Calculated properties

Compound, Space group, Case, Theory, Remark, Result
gas-phase reaction MoOF4 + SiH(NH2)3 → MoH(OSi(NH2)3)F4, -, second reactant: a molecular model of a hydride on nitride; surface modeled: silicon nitride, PW6B95-D3(BJ)//ωB97X-D3(BJ), "not checked against measurements; another of the model's groups binds in the highest saddle, which may lie too low", "ΔH‡ (298 K, singlet path, vs. separated reactants) 45.2 kJ mol⁻¹"
"1,3-cyclohexadiene on the Rh(211) surface", -, "chd: 1,3-cyclohexadiene", RPBE//rev-vdW-DF2, the same calculation in rev-vdW-DF2 missed its lab check, adsorption energy (negative values indicate binding) -1.52 eV; ΔE_form (ref. CH4(g) and H2(g)) 5.74 eV
HfO2, Pca21, "Br on O's site, on the 4a site with 3 Hf + 1 O neighbours at a mean 2.21 Å", DD-RSH-CAM, this charge state isn't settled, minimum Br–Hf interatomic distance in charge state +1 2.43 angstrom; magnitude of the Br displacement from its lattice site for defect charge +1 0.35 angstrom; minimum Br–Hf interatomic distance in charge state -1 2.47 angstrom; magnitude of the Br displacement from its lattice site for defect charge -1 0.32 angstrom; minimum Br–Hf interatomic distance in charge state -2 2.49 angstrom; magnitude of the Br displacement from its lattice site for defect charge -2 0.30 angstrom
amorphous In-Ga-Zn oxide (In:Ga:Zn = 5:1:6), -, "O atom (bonded to 3 In and 1 Zn; 2.82 Å from the defect) at an O vacancy holding one H (charge +1; as H on metal; the missing O was bonded to 2 In and 2 Zn; nearest metals Zn at 1.9 Å, In at 2.0 Å, In at 2.2 Å, Zn at 2.4 Å and Zn at 3.0 Å)", HSE06 on r2SCAN geometries, such values missed their lab check; a learned potential made the glass, C_Q (e²qQ/h) of ¹⁷O -2.34 MHz
surface reaction CH3C(C)CHC(CH)CH3(ads) + O(ads) → CH3C(CH)CHC(C)CH2(ads) + OH(ads) on Ru(10-15), -, -, RPBE//rev-vdW-DF2, not checked against measurements, ΔEr (each adsorbed species calculated separately) -0.30 eV
gaseous IrF6, -, name: iridium hexafluoride, binary-encounter-Bethe (BEB) theory on Hartree-Fock orbitals with an ωB97M-V threshold, not checked against measurements; its ionization threshold is unsure; Hartree-Fock's electronic state may differ from DFT's, "rate coefficient for ionization by electron impact (Maxwell–Boltzmann distribution, k_BT_e = 2 eV) 1.9e-17 m³/s; rate coefficient for ionization by electron impact (Maxwell–Boltzmann distribution, k_BT_e = 3 eV) 3e-16 m³/s; rate coefficient for ionization by electron impact (Maxwell–Boltzmann distribution, k_BT_e = 5 eV) 3.6e-15 m³/s; rate coefficient for ionization by electron impact (Maxwell–Boltzmann distribution, k_BT_e = 10 eV) 3.2e-14 m³/s"
HF + GeH(GeH3)3 → GeHF(GeH3)2 + GeH4 (in water), -, "in pure water, 1 M undissociated molecules, continuum solvation only", PBE0-D3(BJ)/SMD//B3LYP-D4, checked against only a few measurements; the continuum hydrates HF too weakly, ΔG at 25 °C -3.6 kJ mol⁻¹
elemental silicon, -, "platinum-carbon pair (Pt(Si)–C(Si)), charge -1, Cs but nearly C3v symmetry, atom: the defect's C, with 3 Si and 1 Pt as neighbours", r2SCAN, -, Einstein wavenumber ν̃_E in the stiffest direction with the remaining atoms held fixed 607 1/cm; middle principal Einstein frequency of the atom with the rest of the lattice held fixed 604 1/cm; Einstein wavenumber along the softest principal axis (all other atoms fixed) 482 1/cm